Calculations on a (010) slab of Ti3V2C5 (t ≈ 8 Å, outermost Ti atoms replaced with Cr) with MVS yield an average DOS within approximately ±0.2 eV of the Fermi level of 0.467 states/eV per atom and a near-E_F spin polarization of 43.03 %.